{"formula": "vitreous AlN", "case": "reaction Al-N + H2S → Al-SH + H-N of one molecule with one Al-N bond, for one representative 1.87 Å Al–N bond, attacked Al coordinated by 4 N, leaving N by 3 Al, at 110° and 114° to the breaking bond", "xc": "r2SCAN+rVV10", "remark": "a learned potential made the glass; other bonds change too; the molecule falls apart with no barrier; the attacked bond doesn't fully break", "ZPVE contribution to the reaction energy ΔEr (w.r.t. the gas-phase reactant and guest-free glass) [eV]": 0.20}
{"formula": "hydroxylated α-Al2O3(0001) with surface densities of 5.1 nm⁻² terminal OH and 5.1 nm⁻² bridging OH", "case": "etch step *Al + *OH + HBr(g) → *Al-Br + H2O(g) (HBr turning OH into H2O), supercell cross-section 1.37 nm²", "xc": "r2SCAN+rVV10", "remark": "other bonds change too", "ΔZPE of reaction (isolated reactants to isolated products) [eV]": 0.06}